[DFT (r2SCAN)] Br3Li6N (P21/c): occupation n_2p per N atom = 5.1, barycentre of the filled part of the N 2p band referenced to the valence band edge E_v = -0.19 eV, occupation n_4p per Br atom = 5.7, barycentre of the filled part of the Br 4p band referenced to the valence band edge E_v = -3.65 eV
[DFT (r2SCAN)] AuCu6Pt5 (Cmmm): N(E_F) including spin-orbit coupling = 0.54 per eV per atom